Simulation summary

compound & space group & system & method & remark & substitution energy [eV] \\
\hline
Sn$_{2}$NbHfS$_{8}$ & P3m1, trigonal & Sb dopant on a Sn site (SbSn) (site 2 of 2), 1 in 6 & rVV10 & - & 0.9 \\
Cu$_{4}$RbSe$_{3}$ & P4/mmm, tetragonal & Cd dopant on a Cu site (CdCu), 1 in 16 & DFT-PBEsol & - & -0.2 \\
HgGa2Se3Te & P1 & Li substituting for Hg, 1 in 5 & DFT-HSE06 & doubtful: it includes the strain energy of another functional's geometry & -0.4 \\
Cd$_{4}$NaAs$_{3}$ & R$\bar{3}$m, rhombohedral & Mg dopant on a Cd site (MgCd) (3-fold site), 1 in 16 & DFT-PBEsol & - & -0.9 \\
SnMnAg$_{2}$S$_{4}$ & I$\bar{4}$2m, tetragonal & Al dopant on a Sn site (AlSn), 1 in 4 & DFT-HSE06 & - & -0.9 \\
RhTi$_{3}$ & Cmcm, orthorhombic & Nb dopant on a Ti site (NbTi) (site 1 of 2), 1 in 24 & PET-MAD-S 1.6 (machine-learned potential) & - & 0.1 \\
Al$_{3}$Pd$_{2}$Ba & Cmcm, orthorhombic & Ag dopant on a Pd site (AgPd), 1 in 8 & LAK & doubtful: it includes the strain energy of another functional's geometry & 1.5 \\
Ga$_{4}$Au$_{2}$Sc$_{3}$ & C2/m, monoclinic & Ge dopant on a Ga site (GeGa) (next to 1 Au and 2 Ga), 1 in 16 & DFT-r2SCAN & - & 0.2 \\
beta-lead dioxide & - & S dopant on an O site (SO), 1 in 16 & DFT-PBEsol & - & 2.2 \\
InSn3 & I4/mmm & Ag substituting for In, 1 in 9 & PET-OMat-S (machine-learned potential) & - & 0.0 \\
YIr2GaSi & P4/nmm & Lu substituting for Y, 1 in 8 & vdW-DF & doubtful: it includes the strain energy of another functional's geometry & 0.3 \\
Nb$_{4}$Ba$_{5}$LiO$_{15}$ & R$\bar{3}$m, rhombohedral & S dopant on an O site (SO) (site 1 of 3), 1 in 15 & DFT-HSE06 & - & 3.5 \\
InCu & P6$_{3}$/mmc, hexagonal & Ge dopant on an In site (GeIn), 1 in 12 & PET-MAD-S 1.6 (machine-learned potential) & - & 0.4 \\
ordered Ga$_{0.25}$Al$_{0.75}$N & P$\bar{4}$m2, tetragonal & Cd dopant on an Al site (CdAl) (site 2 of 2), 1 in 24 & PET-OMat-S+D3(BJ) (machine-learned potential) & - & 5.2 \\
Ga$_{2}$AgAsSe$_{2}$ & I$\bar{4}$m2, tetragonal & Zn dopant on a Ga site (ZnGa), 1 in 10 & MACE-MPA-0 (machine-learned potential) & - & 0.3 \\
Ni$_{5}$ZrSi & P4/mmm, tetragonal & Fe dopant on a Ni site (FeNi) (12-fold site), 1 in 20 & SOGGA11 & - & 0.5 \\
TaYN$_{2}$ & R$\bar{3}$m, rhombohedral & Lu dopant on an Y site (LuY), 1 in 7 & DFT-r2SCAN & - & -0.1 \\
YSi2 & P6/mmm & Be substituting for Si, 1 in 16 & r²SCAN+SOC & - & -0.8 \\
BaPtSi3 & I4mm & Pd substituting for Pt, 1 in 5 & AM05 & doubtful: it includes the strain energy of another functional's geometry & 0.6 \\
MnTiSc$_{2}$Si$_{2}$ & P$\bar{4}$m2, tetragonal & Cu dopant on a Mn site (CuMn), 1 in 4 & DFT-r2SCAN & doubtful & 0.6 \\
InNi$_{3}$C & R$\bar{3}$m, rhombohedral & N dopant on a C site (NC), 1 in 7 & PET-OMat-S (machine-learned potential) & - & -0.3 \\
karrooite (magnesium dititanate) & Cmcm, orthorhombic & Ta dopant on a Ti site (TaTi), 1 in 12 & PET-OMat-S+D3(BJ) (machine-learned potential) & - & 0.4 \\
V$_{2}$Ta Laves phase & Fd$\bar{3}$m, cubic & Au dopant on a vanadium site (Au$_{V}$), 1 in 16 & PET-OMat-S (machine-learned potential) & - & 0.0 \\
L12 Co$_{3}$V & - & Nb dopant on a Co site (Nb$_{Co}$), 1 in 24 & DFT-r2SCAN & - & 1.1 \\
rutile-type ruthenium dioxide & - & F dopant on an O site (FO), 1 in 16 & TPSS & doubtful: it includes the strain energy of another functional's geometry & -0.5 \\
β-indium monoselenide & P6$_{3}$/mmc, hexagonal & Sc dopant on a Se site (ScSe), 1 in 16 & r²SCAN+rVV10 & doubtful & 2.1 \\
LaNiO2 & P4/mmm & C substituting for O, 1 in 16 & DFT-r2SCAN & doubtful & 5.9 \\
osmium disilicide & Cmce, orthorhombic & Mn dopant on an Os site (MnOs) (site 2 of 2), 1 in 8 & BEEF-vdW & doubtful: it includes the strain energy of another functional's geometry & 0.5 \\
BaSiSe$_{3}$ & C2/m, monoclinic & Ga dopant on a Si site (GaSi), 1 in 8 & DFT-HSE06 & doubtful: it includes the strain energy of another functional's geometry & 1.3 \\
delafossite CoPdO$_{2}$ & R$\bar{3}$m, rhombohedral & Rh dopant on a Co site (RhCo), 1 in 7 & DFT-PBEsol & - & 1.4 \\
CaGeTe$_{2}$ & R$\bar{3}$m, rhombohedral & Sb dopant on a Te site (SbTe), 1 in 14 & r²SCAN+rVV10+SOC & - & 1.5 \\
In$_{7}$Ir$_{3}$ & Im$\bar{3}$m, cubic & Cu dopant on an Ir site (CuIr), 1 in 12 & MACE-MPA-0 (machine-learned potential) & - & 0.5 \\